Computed values

cubic AlNi [Pm-3m, no. 221], hydrostatic tensile loading by r²SCAN (remark: past the first instability in r2SCAN) → length of the most stretched Ni–Al bond at 10% mean linear strain 2.725 Å, length of the most stretched Ni–Al bond at 12% mean linear strain 2.774 Å, length of the most stretched Ni–Al bond at 14% mean linear strain 2.824 Å, length of the most stretched Ni–Al bond at 16% mean linear strain 2.874 Å, length of the most stretched Ni–Al bond at 18% mean linear strain 2.923 Å, length of the most stretched Ni–Al bond at 20% mean linear strain 2.973 Å
Nb [Im-3m], jump of one solute Sn atom into a neighboring Nb vacancy, 2.86 Å jump with fractional vector 0.5, 0.5, 0.5 by RPBE (remark: not checked against measurements) → migration energy Em 0.70 eV
cubic CaF2 [Fm-3m, no. 225], C_i center by DD-RSH-CAM (remark: a lower state may be missing; this method missed its lab check on levels) → photoluminescence linewidth at 300 K for recombination of a valence-band hole with the defect in charge state +1 1.13 eV
α-quartz SiO2, Al_Si-C_Si complex, charge +1, spin 1, about C1 symmetry, nucleus: Al with 4 O at 1.68 to 1.81 Å, part of the defect, 3.56 Å from the atom with the most spin by r²SCAN on HSE06 geometries → e²qQ/h of ²⁷Al -11.3 MHz, ∫(ρ↑ − ρ↓) dV over the atom's Voronoi cell -0.013 electrons
isolated neutral Sr–W atom pair, zero of energy at infinitely separated atoms, lowest electronic state obtained by scalar-relativistic r²SCAN (remark: not checked against measurements) → E_int at R = 0.8 Å 585.7 eV, E_int at R = 0.9 Å 362.3 eV, E_int at R = 1 Å 227.0 eV
the reaction MoO(OH)Br2* → MoO2Br2* + H* on Mo(110) by harmonic transition-state theory on optB88-vdW//rev-vdW-DF2 (remark: the same calculation in rev-vdW-DF2 missed its lab check on barriers) → log10(kf/s⁻¹) at 200 °C 8.9, log10(kf/s⁻¹) at 300 °C 9.6, log10(kf/s⁻¹) at 400 °C 10.1, log10 of the backward rate constant in site⁻¹ s⁻¹ at 300 °C and unit coverages -0.2
the gas-phase dissociation TiMeCl3 → TiMeCl2 + Cl by CCSD(T)//ωB97X-D3(BJ) (remark: not checked against measurements; some of this molecule's thresholds have a large triples correction) → bond dissociation energy at 0 K 4.33 eV
Sc at the Σ11 (113)[1-10] symmetric tilt grain boundary in fcc Ir, substituting for Ir, 8.16 solute atoms per nm² by r²SCAN + Landauer transport (remark: this method missed its lab check on pure metals' clean boundaries; may not be converged) → ΔRA relative to the clean boundary 1.02 fΩ m², resistance–area product (RA) 1.31 fΩ m², mean electron reflectivity 72.7 %, Landauer conductance per unit cross-sectional area 0.5557 ×10¹⁵ S/m²
LaAuGe [P63mc], r2SCAN structure by LAK → ⟨vF⟩ 4.18 ×10⁵ m/s
a-Ga2O3:F_i, electron chemical potential at the CBM, ½F2 as the reservoir by HSE06 (relaxed in HSE06) (remark: a learned potential made the glass; not checked against measurements) → standard deviation of the formation energy over sites, charge state -1 0.25 eV
AlClF2(ads) → AlF2(ads) + Cl(ads) on Al-terminated Al3Ti(110) by r²SCAN+rVV10//rev-vdW-DF2 (remark: the same calculation in rev-vdW-DF2 missed its lab check) → barrier height from the adsorbed reactant to the transition state 0.51 eV, apparent activation energy relative to the gas-phase reactant -1.90 eV
dissociation of adsorbed NH2NH into adsorbed NH2N and H on Ni(111) by RPBE//rev-vdW-DF2 (remark: not checked against measurements) → reaction energy at infinite separation of the adsorbed species -0.20 eV
gas-phase dissociation Ru(allyl)Cl(CO)2⁻ → Ru(allyl)Cl(CO)⁻ + CO by ωB97M-V//ωB97X-D3(BJ) (remark: not checked against measurements) → energy change on dissociation at 0 K 1.33 eV
substitutional W on the Al site at the Σ3 (112)[1-10] symmetric tilt grain boundary of CsCl-type IrAl, Γ = 1/0.88 atoms/nm² by r²SCAN (remark: not checked against measurements) → solute-induced change in the work of separation per solute atom in the Rice-Wang model, solute staying where cleavage leaves it (negative = embrittling) 0.26 eV, ΔW_sep per unit area, no solute redistribution after cleavage 0.05 J m⁻², ΔE_seg,surf vs substitutional site in bulk IrAl, as-cleaved solute position, negative if bound -1.26 eV
intermediate in the aqueous cleavage of the P-O bond of PO(OH)2-OPO(OH)2 (a cluster model of phosphosilicate glass) by acid hydrolysis with H3O⁺, 3 further explicit waters, etchant at 1 mol/L, associative path; at this point: adduct by ωB97M-V/SMD//B3LYP-D4 → P-O Wiberg bond order (bond to the leaving group) 0.59, IAO-derived charge of the phosphorus center 2.25 e, IAO charge q(O) of the leaving atom -0.96 e
interstitial F at the coincidence interface of C54 TiSi2(001) with Si-terminated 3C-SiC(111), one solute atom in 0.59 nm², cells matched 3:7 at the surfaces, in-plane twist 10.7°, SiC strains 1.6% and 1%, abc setting ordered shortest to longest by RPBE (remark: the same calculation in r2SCAN missed its lab check; an idealized interface, with no sites tried inside the SiC; includes a transfer of charge that parted faces wouldn't have) → Rice-Wang strengthening energy per solute atom (positive = strengthening, negative = embrittling), solute remaining on the SiC surface -3.45 eV
the reaction CH3O* → CH3* + O* on Ni/Si-terminated NiSi(111) by optB88-vdW//rev-vdW-DF2 (remark: not checked against measurements) → reaction energy at infinite separation of the adsorbed species -1.39 eV
4H-SiC [P63mc], interstitial N next to interstitial N, 4H polytype, charge +1, spin 1/2, about C1 symmetry, nucleus: C with 4 Si at 1.79 to 1.91 Å, 2.79 Å from the atom with the most spin by r²SCAN on HSE06 geometries (remark: this charge is never the stable one) → ∫(ρ↑ − ρ↓) dV over the atom's Voronoi cell 0.033 electrons
the gas-phase reaction Cr(mmp)3 → Cr(mmp)2 + mmp, mmp: 1-methoxy-2-methyl-2-propoxo by a collision-limit estimate on ωB97M-V//PBE0-D3(BJ) (remark: not checked against measurements) → common logarithm of an upper bound on the high-pressure-limit rate constant in s⁻¹ at 200 °C -13.2, common logarithm of an upper bound on the high-pressure-limit rate constant in s⁻¹ at 300 °C -7.1, common logarithm of an upper bound on the high-pressure-limit rate constant in s⁻¹ at 400 °C -2.7
COH(ads) → CO(ads) + H(ads) on Al-terminated RuAl(100) by RPBE//rev-vdW-DF2 (remark: not checked against measurements) → reaction energy at infinite separation of the adsorbed species -1.25 eV
bare C54-phase TiSi2(001), N atom (bonded to N, and to Si and 2 Ti of the surface; one of 2 alike) of intact adsorbed N2, θ = 0.64 nm⁻² by r²SCAN ΔSCF on r²SCAN+rVV10 geometries (remark: not checked against measurements; the thin slab distorts; the surface is metastable, as it has a lower form; a bond of the surface opens) → shift in the nitrogen 1s binding energy with respect to nitrogen bonded to nitrogen in gaseous N2, once the adsorbate-free surface's work function is added -8.03 eV, initial-state contribution to the N 1s core-level shift relative to N bonded to N in gas-phase N2 (work function of the adsorbate-free surface added) -1.87 eV, core-hole relaxation part of the work-function-corrected ΔEB(N 1s) w.r.t. N bound to a neighbouring N in gas-phase N2 (adsorbate-free surface's φ added) -6.16 eV
[Ta(H2PO4)2(OH)3(H2O)] (solvent: water), octahedral, singlet, ligand bound by 2 phosphoryl O, protonated at phosphoryl O ×4; ligand, in any protonation state: phosphate by ωB97M-V/SMD//B3LYP-D4 with no outer waters → IAO net charge q(Ta) 2.02 e, mean IAO partial charge per coordinated H2PO4 -0.58 e, mean IAO fragment charge per hydroxido ligand -0.34 e, IAO charge on the water ligand 0.15 e, maximum hydrogen IAO charge 0.445 e
Si(100)-(2×1) with two H atoms per dimer, one at each end, Cl atom (bonded to Al; one of 3 alike) of intact adsorbed AlCl3, θ = 0.85 nm⁻² by r²SCAN on r²SCAN+rVV10 geometries → ground-state q_Bader(Cl) -0.80 e, Bader charge on Cl in the core-hole state, including the charge of the hole -0.01 e, gain in QTAIM electron population of the adsorbate due to the core hole (exaggerates the charge transfer) 0.13, range (max − min) of Cl 2p3/2 shifts over like atoms in the initial-state approximation 0.20 eV
amorphous HfO2 with 6.7 OH per nm², reaction O-[C3H9Si]* + Hf(MeCp)2Me2 → O-Hf(MeCp)2Me* + [C3H9Si]Me (Hf(MeCp)2Me2 = dimethylbis(methylcyclopentadienyl)hafnium) at a full inhibitor layer of (dimethylamino)trimethylsilane (bound by SiMe3(NMe2) + H* → SiC3H9* + C2H7N; 2.5 per nm²), 1.19 nm² cell by optB88-vdW//r²SCAN+rVV10 (remark: not checked against measurements; from a constrained structure, not a true saddle; one patch of a glass that a learned potential made) → ETS − E(separated reactants) 2.73 eV, reaction barrier from the adsorbed state 3.75 eV
a free-standing (101) film of 5 cation layers cut from tetragonal (P42/nmc) Hf0.5Zr0.5O2, indexed on a 3.6 × 3.6 × 5.2 Å cell, Hf and Zr in alternate planes, with 4 × (O replaced by NH) on each face per 45 Å² cell by LDA on r²SCAN+rVV10 geometries (remark: not checked against measurements) → surface formation energy (mean of both faces, relative to the crystal and free NH3 and H2O at 0 K) 2.91 J m⁻², relative energy ΔE with the bulk m-phase (P21/c) and isolated NH3 and H2O at 0 K as reference states 904.3 meV per cation, energy of the parent bulk crystal relative to the bulk monoclinic (P21/c) phase 84.7 meV per cation, substitution energy relative to the clean slab, per O replaced by NH, with NH3 as reactant and H2O as by-product (negative if exothermic) 1.033 eV
low-density a-InGaZnO4 model with ρ = 4.75 g·cm⁻³, Ga atom (bonded to 4 O; 3.57 Å from the defect) at an O vacancy holding one H (charge +1; as H on metal; the missing O was bonded to 2 Ga and 1 Zn; nearest metals Ga at 1.7 Å, Ga at 1.9 Å, Zn at 2.3 Å, Ga at 3.6 Å and In at 3.8 Å) by r²SCAN (remark: such values missed their lab check; a learned potential made the glass; the sign means little, as η is near 1) → NQCC C_Q for Ga-71 -6.9 MHz, electric field gradient asymmetry parameter 0.99
hydrolytic cleavage of the silicon–carbon bond in Si(OH)3-CH2SiH3 (a molecular model for SiC or SiCO) by H3O⁺ in aqueous acid, 4 more waters included explicitly, 1 mol dm⁻³ etchant, proceeds directly with no adduct by LC-ωPBE-D3(BJ)/SMD//B3LYP-D4 (remark: this method missed its lab check; the change with temperature is unreliable; probably too high, as the hydronium must stay beside the bond) → per-bond log10 TST rate (rate in s⁻¹) for 1 M etchant at T = 80 °C -12.8, per-bond log10 TST rate (rate in s⁻¹) for 1 M etchant at T = 160 °C -9.9
Ru(cymene)(tmm) adsorbed on Ru(0001) precovered with 7.5 O per nm², 1.59 nm² cell, cymene: p-cymene, tmm: trimethylenemethane by rev-vdW-DF2 → shortest adsorbate-to-substrate C–Ru bond distance 2.22 Å, max. Ru-C bond length (adsorbate) 2.34 Å, maximum C–C bond distance in the adsorbate 1.54 Å
polar orthorhombic (Pca21) HfO2 with Nd on 12.5% of the cation sites and compensating vacancies on 3.12% of the O sites, stress-free, one quasi-random Hf28Nd4O62 cell by r²SCAN+rVV10 (remark: the polar phase is strongly distorted) → effective coordination of Nd atoms 7.2, d_mean(Nd), bond length 2.383 Å, effective coordination of Hf atoms 6.5, d_mean(Hf), bond length 2.129 Å, effective coordination of O atoms 3.3, d_mean(O), bond length 2.145 Å
isolated neutral Li–Br atom pair, zero of energy at infinitely separated atoms, lowest electronic state obtained by scalar-relativistic MP2 (remark: not checked against measurements) → E_int at R = 0.45 Å 350.6 eV, E_int at R = 0.5 Å 262.4 eV, E_int at R = 0.6 Å 150.5 eV, E_int at R = 0.7 Å 90.97 eV, E_int at R = 0.8 Å 58.37 eV, E_int at R = 0.9 Å 39.33 eV
gas-phase reaction Mg(NHMe)2 → Mg(NHMe) + NHMe by a collision-limit estimate on PBE0-D3(BJ) (remark: not checked against measurements) → common logarithm of an upper bound on the high-pressure-limit rate constant in s⁻¹ at 200 °C -13.0, common logarithm of an upper bound on the high-pressure-limit rate constant in s⁻¹ at 300 °C -7.4, common logarithm of an upper bound on the high-pressure-limit rate constant in s⁻¹ at 400 °C -3.5
dissociative electron capture by gaseous ClO3F to give ClO3 + F⁻ by PBE0-D3(BJ)//ωB97X-D3(BJ) (remark: not checked against measurements) → thermochemical threshold at 0 K -0.57 eV